With r2SCAN-L, we obtain for Ag4Cl3Br (Pm-3m, No. 221) a mean atomic volume of 22.3 Å³ per atom.
Calculations on YCuOS (R-3m, No. 166) with SevenNet-l3i5 (machine-learned potential) yield a G_Hill of 46.12 GPa, a Hill Young's modulus EH of 122.4 GPa, a single-crystal elastic constant C11 of 179.8 GPa, a single-crystal elastic constant C12 of 96.42 GPa, a single-crystal elastic constant C13 of 77.72 GPa and a single-crystal elastic constant C33 of 196.6 GPa.
With r2SCAN meta-GGA, we obtain for W8AlGa3 (Immm, No. 71) a calculated density of 15.28 g/cm³, an average distance from each atom to its closest neighbor of 2.688 angstrom, an a of 4.625 angstrom, a lattice constant b of 8.660 angstrom, a length of lattice vector c of 9.260 angstrom and a mean bond length at the Al site for 10-fold coordination of 2.785 angstrom.
With HSE06 hybrid DFT, we obtain for AgCuMnSiTe4 (I-4, No. 82) a mean atomic volume of 29.3 Å³ per atom.
Calculations on Ca3Sn (Pm-3m, No. 221) with r2SCAN-L (remark: doubtful: it includes the strain energy of another functional's geometry) yield an E_f of -0.48 eV per atom.
Calculations on NbPdPt (Imm2) (on the lattice of NbCoPd) with PET-OMat-S (machine-learned potential) (remark: doubtful; without LO-TO splitting) yield a top zone-centre optical mode of 214 cm⁻¹.
Calculations on ZnHf4InC2 (P-6m2, No. 187) with DFT-LDA yield a N(E) within ~0.2 eV of EF of 0.566 states/eV per atom.
With r2SCAN+rVV10, we obtain for Al4NAs3 (Amm2, No. 38) (remark: doubtful: the average over energy may be far from the value at the Fermi level itself, and can even change the other way) a N(E) within ~0.2 eV of EF of 0.080 states/eV per atom.
Calculations on MgHgS2 (I41/amd, No. 141) with r2SCAN meta-GGA yield a calculated density of 6.087 g/cm³, an average distance from each atom to its closest neighbor of 2.630 angstrom, an a of 5.286 angstrom, a length of lattice vector c of 11.29 angstrom and a mean bond length between the Hg site and its 6 nearest neighbours of 2.774 angstrom.
With GGA-PBEsol, we obtain for RbTlSe (R3m, No. 160) (remark: without LO-TO splitting) a top zone-centre optical mode of 130 cm⁻¹.
Calculations on NaReCl6 (R-3, No. 148) with r2SCAN meta-GGA yield a magnetization M of 0.25 μ_B/atom.
With PET-MAD-S 1.6 (machine-learned potential), we obtain for LiCuAl2S4 (I-4, No. 82) a lowest zone-center optical phonon frequency (negative if imaginary) of 94.95 cm⁻¹.
With SevenNet-l3i5 (machine-learned potential), we obtain for Nb5Al (Cmmm) a lowest zone-center optical phonon frequency (negative if imaginary) of 70.39 cm⁻¹.
With r2SCAN meta-GGA, we obtain for MgYIr2Ga2 (P-3m1, No. 164) (+2% biaxial strain parallel to (0001)) a N(E) within ~0.2 eV of EF of 0.275 states/eV per atom, a strain-induced change in total energy of 12.01 meV atom⁻¹ and a mean in-plane stress σ∥ (positive = tensile) of 5.072 GPa.
Calculations on Ca2Mg2Au4AlGa (C222, No. 21) (-4.5% (010) biaxial strain, out-of-plane dimension fixed) with GGA-PBEsol yield a lowest zone-center optical phonon frequency (negative if imaginary) of 17.72 cm⁻¹.
With PET-OMAD-S (machine-learned potential), we obtain for HfTi4MoN6 (P4/mmm, No. 123) an incompressibility of 262 GPa.
With optB88-vdW, we obtain for In3GaAsSb3 (Pm, No. 6) (remark: doubtful: it includes the strain energy of another functional's geometry) an E_f of -0.10 eV per atom.
With optB88-vdW, we obtain for CaPtP (I41md, No. 109) an E_f of -1.20 eV per atom.
With PBEsol+D3(BJ), we obtain for In3As2Sb (Pmn21, No. 31) a calculated energy band gap of 0.00 eV.
Calculations on W2SiC (Imm2) with r2SCAN meta-GGA yield a N(E) within ~0.2 eV of EF of 0.230 states/eV per atom and an average electron speed at the Fermi level of 4.734 10⁵ m/s.
With r2SCAN meta-GGA, we obtain for Pt2PdZn4 (I4/mmm, No. 139) a N(E) within ~0.2 eV of EF of 0.230 states/eV per atom.
With DSH, we obtain for KIrTe2 (P63/mmc) a calculated direct band gap of 1.633 eV.
With r2SCAN+rVV10, we obtain for Sn3TeSe5 (R3, No. 146) (remark: doubtful: it relaxed to a cell whose proportions differ from the given one's by over 8%) a directional harmonic mean hole mass ⟨1/mh*⟩⁻¹ of 0.728 mₑ, a G_Hill of 18.38 GPa, a Hill Young's modulus EH of 46.09 GPa, a highest zone-center phonon frequency of the computed cell of 240.5 cm⁻¹, a ΔE_mix vs. P-3m1 SnSe2 and P-3m1 SnTe2 of 8.893 meV atom⁻¹ and a Poisson's ratio (Voigt–Reuss–Hill average) of 0.253.
Calculations on CsSrH2F (P4/mmm) (at 0.5 GPa) with r2SCAN meta-GGA yield a lowest zone-center optical phonon frequency (negative if imaginary) of 48.57 cm⁻¹, an orientationally averaged electronic relative permittivity εr,∞ of 2.766, an isotropically averaged refractive index n(λ → ∞) of 1.663 and an extraordinary minus ordinary refractive index of -0.010.
With DFT-LDA, we obtain for CaMg6La (P-6m2, No. 187) a calculated energy band gap of 0.00 eV.
Calculations on CaCuO2 (P4/mmm, No. 123) with GGA-PBEsol yield a mean atomic volume of 11.5 Å³ per atom.
Calculations on Na2PbCdCl6 (R3, No. 146) (+0.5% axial strain in the [1-100] direction) with HSE12 yield a calculated energy band gap of 4.91 eV.
Calculations on CrNi2Ag (P4/mmm) with HSE06 hybrid DFT yield a N(E) within ~0.2 eV of EF of 0.532 states/eV per atom and an average electron speed at the Fermi level of 4.248 10⁵ m/s.
Calculations on Ta2NbCN2 (Pm, No. 6) with GGA-PBEsol yield a mean atomic volume of 11.5 Å³ per atom.
Calculations on SiSn (P63mc) with GFN1-xTB (tight binding) yield a lowest zone-center optical phonon frequency (negative if imaginary) of 26.38 cm⁻¹.
Calculations on W2RuNi (Pmm2, No. 25) (-1% axial strain in the [001] direction) with HSE06 hybrid DFT yield a lowest zone-center optical phonon frequency (negative if imaginary) of 36.59 cm⁻¹.
Calculations on ScSi2 (Cmcm) with HSE06 hybrid DFT yield an E_f of -0.53 eV per atom.